Simulation summary

Mg2MoRu (space group P4mm) by r2SCAN -> distance between the nearest molybdenum and ruthenium atoms 2.57 angstrom, distance between the nearest magnesium and ruthenium atoms 2.78 angstrom, distance between the nearest magnesium and molybdenum atoms 2.88 angstrom
Y3Ga4Al7 (space group C2/m) by r2SCAN -> distance between the nearest gallium and aluminum atoms 2.54 angstrom, distance between the nearest yttrium and gallium atoms 3.04 angstrom
C15H18ClNO (space group P-1) by r2SCAN+rVV10 -> distance between the nearest carbon and hydrogen atoms 1.08 angstrom, NN C–C separation 1.34 angstrom, distance between the nearest oxygen and nitrogen atoms 1.43 angstrom, distance between the nearest carbon and chlorine atoms 1.75 angstrom
Mg4PdPt15 (space group P4/mmm) by r2SCAN -> distance between the nearest magnesium and platinum atoms 2.77 angstrom, distance between the nearest palladium and platinum atoms 2.77 angstrom, NN Pt–Pt separation 2.77 angstrom
C8H10N4O4 (space group P-1) by r2SCAN+rVV10 -> distance between the nearest hydrogen and oxygen atoms 0.97 angstrom, distance between the nearest hydrogen and nitrogen atoms 1.02 angstrom, distance between the nearest carbon and hydrogen atoms 1.08 angstrom, distance between the nearest carbon and oxygen atoms 1.22 angstrom, distance between the nearest carbon and nitrogen atoms 1.29 angstrom
SrPb3I2Br6 (space group C2/m) by r2SCAN+rVV10 -> distance between the nearest lead and bromine atoms 3.03 angstrom, distance between the nearest strontium and bromine atoms 3.03 angstrom, distance between the nearest lead and iodine atoms 3.19 angstrom
Th3AlC3 (space group P4/mmm) by r2SCAN -> distance between the nearest aluminum and carbon atoms 2.05 angstrom, distance between the nearest thorium and carbon atoms 2.53 angstrom
Zr2CoNiIr2Al2 (space group P-4m2) by r2SCAN -> distance between the nearest cobalt and aluminum atoms 2.69 angstrom, distance between the nearest iridium and aluminum atoms 2.69 angstrom, distance between the nearest zirconium and iridium atoms 2.69 angstrom, distance between the nearest zirconium and nickel atoms 2.69 angstrom
Rh3GaAl2 (space group P4/mmm) by r2SCAN -> distance between the nearest rhodium and aluminum atoms 2.58 angstrom, distance between the nearest rhodium and gallium atoms 2.59 angstrom
RbPa2Se5 (space group Immm) by r2SCAN+rVV10 -> distance between the nearest protactinium and selenium atoms 2.75 angstrom, distance between the nearest rubidium and selenium atoms 3.59 angstrom
Tb4OsCl4 (space group C2/c) by r2SCAN+rVV10 -> distance between the nearest terbium and chlorine atoms 2.81 angstrom, distance between the nearest terbium and osmium atoms 2.87 angstrom
Rb2Pu3MoO12 (space group C2) by r2SCAN -> distance between the nearest molybdenum and oxygen atoms 1.86 angstrom, distance between the nearest plutonium and oxygen atoms 1.98 angstrom, distance between the nearest rubidium and oxygen atoms 2.91 angstrom
Tc8N (space group P-3m1) by r2SCAN -> distance between the nearest technetium and nitrogen atoms 2.04 angstrom, NN Tc–Tc separation 2.64 angstrom
Ca(ClO2)2 (calcium chlorite) (space group Ccce) by r2SCAN+rVV10 -> distance between the nearest chlorine and oxygen atoms 1.57 angstrom, distance between the nearest calcium and oxygen atoms 2.45 angstrom
NaAg2AlF8 (space group C2/m) by r2SCAN -> distance between the nearest aluminum and fluorine atoms 1.81 angstrom, distance between the nearest silver and fluorine atoms 2.03 angstrom, distance between the nearest sodium and fluorine atoms 2.20 angstrom
Mn5Al2SiB2 (space group P4/mbm) by r2SCAN -> distance between the nearest manganese and boron atoms 2.06 angstrom, distance between the nearest manganese and silicon atoms 2.38 angstrom, distance between the nearest aluminum and boron atoms 2.40 angstrom